First-principles data

Compound	Case	Theory	Remark	Result
reaction TaF(OH)(g) + e⁻ → Ta(OH)⁺(g) + F⁻(g) + e⁻	-	r2SCAN-D4//ωB97X-D3(BJ)	not checked against measurements; a ground state's spin is unsure	reaction threshold energy from thermochemistry at 0 K 10.34 eV
a free-standing (-101) film of 8 cation layers cut from monoclinic (P21/c) HfO2	with 1 × (O added as a peroxide) on each face per 35 Å² cell	r2SCAN+rVV10	the same calculation in HSE06 missed its lab check; the k-mesh can miss a band edge	IP (bulk VBM, average of both sides) 8.37 eV
amorphous InGaZnO4 of low density (5.53 g/cm³)	O atom (bonded to 1 In and 3 Zn; to 2 In and 2 Zn without the defect; 3.54 Å from the defect) at an O vacancy (charge +2; the missing O was bonded to 1 In and 3 Zn; nearest metals Zn at 2.1 Å, In at 2.2 Å, Zn at 2.7 Å, Zn at 2.8 Å and Ga at 3.3 Å)	DFT-r2SCAN	not checked against measurements; a learned potential made the glass; without the cell's charged background, about 0.2 eV higher per unit of positive charge; with the core hole its sign may differ	O 1s binding energy shift without final-state effects, relative to the O average in the defect-free film 0.20 eV; initial-state ΔBE(O 1s) vs. the same atom without the defect 0.39 eV
GaAs	lanthanum substituting for gallium (LaGa), charge-neutral defect, La displaced from the lattice site after relaxation	DFT-r2SCAN	rough, as an atom is too loosely held to be harmonic	longitudinal force constant between La and each of the 3 nearest As atoms neighboring it or its starting site 7.5 eV/Å²; stretching constant k(La–As) for the 4th nearest As among atoms neighboring La or its starting site 2.2 eV/Å²
reaction Ru(Me-amd)* + O* → Ru(CH3NC(CH3)NCH2)* + OH* on Ru(10-11)	Me-amd: N,N'-dimethylacetamidinate	r2SCAN+rVV10//rev-vdW-DF2	this method puts whole depositions too far uphill	ΔEr (each adsorbed species calculated separately) 0.27 eV
amorphous indium gallium zinc oxide with an atomic ratio of In:Ga:Zn = 2:1:1	Ga atom (with a share of the trapped electrons; neighbours O at 1.88, 1.92 and 1.99 Å; nearest metal Zn at 2.55 Å; 1.58 Å from the defect) at an O vacancy holding one H (charge -1; as H on metal; the missing O was bonded to 1 Ga and 2 Zn; nearest metals Zn at 1.6 Å, Ga at 1.6 Å, Zn at 2.2 Å, Zn at 2.6 Å and In at 3.3 Å)	LAK on r2SCAN geometries	such values missed their lab check; a learned potential made the glass; the structure isn't a minimum in HSE06; it may ionize in a larger cell; metals trap two of the electrons, and in HSE06 such forms are almost never as stable as charge +1	C_Q (e²qQ/h) of ⁷¹Ga -20.8 MHz; η (EFG) 0.77
a Ga dangling bond (backed by three As) near the interface of HfO2 on GaAs(110)	0.9 Å into the GaAs from interface 2, the lower (110) face of GaAs against HfO2	DFT-r2SCAN	one site in one model; one charge is only metastable; the same calculation in HSE06 failed its lab check on Si and SiC	E(0/-1) − EV, with EV of GaAs 0.90 eV
bare Rh(111)	reaction SiH3* → SiH2* + H* (further dissociation; following SiH4 → SiH3* + H*; the grafted Si is bonded to three Rh of the surface), 0.99 nm² cell	transition-state theory on rev-vdW-DF2//r2SCAN+rVV10	not checked against measurements; a higher saddle may lie on the way; a ligand had already left the adsorbed group, unlike in the equation; its electronic state is in doubt; r2SCAN+rVV10's magnetism here may be an artefact; the starting fragment isn't quite the equation's	base-10 logarithm of the barrier-crossing rate constant in s⁻¹ at 100 °C 9.4; base-10 logarithm of the barrier-crossing rate constant in s⁻¹ at 200 °C 10.3; base-10 logarithm of the barrier-crossing rate constant in s⁻¹ at 300 °C 10.9; base-10 logarithm of the barrier-crossing rate constant in s⁻¹ at 400 °C 11.4
free-standing (101)-oriented anatase TiO2 film (I41/amd, 4 cation layers thick)	2×1 cell, with 1 × (O replaced by 2 F) on each face per 39 Å² cell	r2SCAN on r2SCAN+rVV10 geometries	not checked against measurements	specific surface energy (mean of both faces, relative to the crystal and free HF and H2O at 0 K) 0.0 J/m2; energy of the exchange reaction between the bare film and HF, evolving H2O, per O replaced by 2 F (negative if exothermic) -1.494 eV; magnitude of the vacuum potential step across the slab 0.00 eV
gas-phase reaction AsH2(NEtMe) → AsH3 + MeN=CHMe	-	transition-state theory on ωB97M-V	not checked against measurements	common logarithm of the unimolecular rate coefficient in the high-pressure limit (s⁻¹), 200 °C -17.1; common logarithm of the unimolecular rate coefficient in the high-pressure limit (s⁻¹), 300 °C -11.7; common logarithm of the unimolecular rate coefficient in the high-pressure limit (s⁻¹), 400 °C -8.0
HBr adsorbed on a free sheet of graphene	coverage 0.77 per nm², intact	rev-vdW-DF2//r2SCAN+rVV10	not checked against measurements	E_slab+ads − E_slab − E_ads,free -0.17 eV
Pca2_1 HfO2:(Y,Ce) with 12.5% Y and 6.25% Ce on the cation sublattice and 3.12% charge-compensating V_O on the O sublattice	fully relaxed, single Hf26Y4Ce2O62 SQS	DFT-r2SCAN	the polar phase is strongly distorted	cell parameter a 5.243 Å; unit-cell parameter b 5.120 Å; unit-cell edge c 5.134 Å
Ta(CH3C(CH2)CH3)Br4* → TaBr4* + CH3C(CH2)CH3* on the Al-terminated Al3Ta(110) surface	-	harmonic transition-state theory on rev-vdW-DF2	this method missed its lab check on barriers	base-10 logarithm of the forward reaction rate constant in s⁻¹ at 200 °C 8.2; base-10 logarithm of the forward reaction rate constant in s⁻¹ at 300 °C 9.0; base-10 logarithm of the forward reaction rate constant in s⁻¹ at 400 °C 9.7; log10 of the backward rate constant in site⁻¹ s⁻¹ at 300 °C and unit coverages -1.1
the 180° domain wall on (10-10) in wurtzite Al0.833Mg0.083Zr0.083N	the zigzag inversion boundary IDB*, one random arrangement of 216 sites	PBEsol on r2SCAN+rVV10 geometries	not checked against measurements; the path didn't fully converge	mean energy barrier for one-step propagation of a planar domain wall 323 mJ/m²
antipolar orthorhombic (Pbca) Hf0.5Zr0.5O2 with Si on 6.25% of the cation sites	clamped to the polar phase's (111) plane at +1% biaxial strain, in its own lowest orientation, one quasi-random Hf15Zr15Si2O64 cell	DFT-r2SCAN	not checked against measurements	minimum pseudocubic lattice parameter 5.054 Å; intermediate pseudocubic lattice constant 5.094 Å; longest pseudocubic lattice constant 5.253 Å
free pair of neutral krypton and tin atoms	most stable electronic state found	scalar-relativistic r2SCAN	-	HOMO energy at 2.2 Å -3.82 eV; HOMO energy at 2.4 Å -3.92 eV; HOMO energy at 2.6 Å -4.01 eV; HOMO energy at 2.8 Å -4.10 eV; HOMO energy at 3 Å -4.18 eV; HOMO energy at 3.25 Å -4.25 eV